First-principles data

rock-salt AlP (Fm-3m) by DFT (LDA) => theoretical E$_{gap}$ 0.00 eV; vs experiment: AlP (phase not stated): band gap = 2.5 eV (indirect, at low temperature)
trigonal SnZn$_{3}$O$_{4}$ (P3m1), 8 GPa by DFT-r2SCAN => theoretical E$_{gap}$ 0.00 eV
trigonal ScAl$_{2}$N$_{3}$ (P3m1) by DFT-HSE06 => theoretical E$_{gap}$ 4.20 eV
orthorhombic SrBiCuS$_{3}$ (Cmcm) by DFT (LDA) => theoretical E$_{gap}$ 1.39 eV
rhombohedral LiNbS$_{3}$ (R3c) by DFT-PBE => theoretical E$_{gap}$ 0.84 eV
monoclinic ordered Hf$_{0.25}$Zr$_{0.25}$Ti$_{0.5}$Te$_{2}$ (P2/m) by optB88-vdW => theoretical E$_{gap}$ 0.00 eV
monoclinic ordered Mg$_{0.5}$Zn$_{0.5}$Se (Cm), +1.6% (100) biaxial strain by DFT-r2SCAN => theoretical E$_{gap}$ 2.43 eV
tetragonal NiAgCu$_{2}$ (I-4m2), +2.4% [110] uniaxial strain by DFT (LDA) => theoretical E$_{gap}$ 0.00 eV
YO (F-43m), +2% biaxial strain in the (110) plane by DFT-PBEsol => theoretical E$_{gap}$ 0.00 eV
monoclinic ordered Sn$_{0.25}$Ge$_{0.75}$Se$_{0.75}$Te$_{0.25}$ (Pm), applied [100]–[010] shear of +3.6% by HSE06@PBE => theoretical E$_{gap}$ 0.62 eV
trigonal ordered ZnS$_{0.5}$Se$_{0.5}$ (P3m1) by HSE06+D3(BJ) => theoretical E$_{gap}$ 2.74 eV
orthorhombic Nb$_{2}$CuAl (Pmmm), +2% biaxial strain parallel to (001), zero out-of-plane strain by DFT-r2SCAN => theoretical E$_{gap}$ 0.00 eV
cubic AlSb (F-43m), -0.8% (001) biaxial strain by PBE0@PBE => theoretical E$_{gap}$ 2.29 eV; vs experiment: unstrained AlSb (F-43m): band gap = 1.65 eV (300 K)
GeSi9 (Cm), +1% uniaxial strain along [010] by HSE06@PBE => theoretical E$_{gap}$ 1.01 eV
ZnS (P63mc), at 12 GPa, started as P63mc by DFT-PBEsol => theoretical E$_{gap}$ 2.65 eV; vs experiment: ZnS (4H, P63mc) at ambient pressure: band gap = 3.85 eV
ZrMo3N4 (P-3m1), P3m1 order with 12% unlike pairs by DFT-r2SCAN => theoretical E$_{gap}$ 0.00 eV
monoclinic ordered W$_{0.5}$Mo$_{0.5}$Ge$_{0.5}$Si$_{1.5}$ (Cm), +3% [100] uniaxial strain by DFT-PBEsol => theoretical E$_{gap}$ 0.00 eV
orthorhombic ordered Mg$_{0.5}$Zn$_{0.5}$Br$_{2}$ (Cmmm) by PBEsol+D3(BJ) => theoretical E$_{gap}$ 2.11 eV
tetragonal ordered Ca$_{0.5}$Sr$_{0.5}$TiO$_{3}$ (P4/mmm) by DFT-PBEsol => theoretical E$_{gap}$ 1.81 eV
4H-SnSe$_{2}$ (P6$_{3}$mc) by HSEsol => theoretical E$_{gap}$ 0.70 eV; vs experiment: SnSe2 (P-3m1): band gap = 1.0 eV
orthorhombic NaMgHBr$_{2}$ (Pmmm) by HSE06@PBE => theoretical E$_{gap}$ 4.77 eV
cubic Sn$_{3}$Sb$_{2}$ (Pn-3m), -1% (001) biaxial strain by WC => theoretical E$_{gap}$ 0.00 eV; vs experiment: unstrained Sn3Sb2 (phase not stated): band gap = 0 eV (a metal, no gap)
trigonal ordered In$_{0.5}$Al$_{0.5}$N (P3m1), +1% (0001) biaxial strain by DFT-PBEsol => theoretical E$_{gap}$ 0.96 eV; vs experiment: In0.5Al0.5N (alloy, wurtzite, P63mc): optical gap = 2.56 eV (film, sputtered on sapphire, degenerate n-type 10^20-10^21 cm-3, Burstein-Moss shifted)
simple hexagonal Sn by RPBE+D3 => theoretical E$_{gap}$ 0.00 eV; vs experiment: Sn (α (gray tin), Fd-3m): band gap = 0.0 eV (zero-gap)
tetragonal KTlTeCl$_{6}$ (P4$_{2}$/mmc), 3 GPa by DFT-PBEsol => theoretical E$_{gap}$ 1.96 eV
tetragonal ordered CsCl$_{0.5}$Br$_{0.5}$ (P4mm) by rSCAN => theoretical E$_{gap}$ 5.08 eV
tetragonal AlTaO$_{4}$ (P-4m2) by DFT-PBE => theoretical E$_{gap}$ 3.00 eV
Si (C2/m), +2.4% uniaxial strain along [100] by PBE0@PBE => theoretical E$_{gap}$ 1.46 eV; vs experiment: unstrained Si (adamantine, Fd-3m): band gap = 1.12 eV (300 K)
C15 CaPd$_{2}$ (Fd-3m), 8 GPa by revTPSS => theoretical E$_{gap}$ 0.00 eV
InBNSb (Cm), at 0.5 GPa by PBE+D3(BJ) => theoretical E$_{gap}$ 0.00 eV
trigonal Ti$_{2}$Si$_{3}$C$_{5}$ (P3m1), 8 GPa by DFT-r2SCAN => theoretical E$_{gap}$ 1.42 eV
monoclinic YLuSi$_{2}$O$_{7}$ (C2), +1.5% [010] uniaxial strain by HSE06@PBE => theoretical E$_{gap}$ 6.72 eV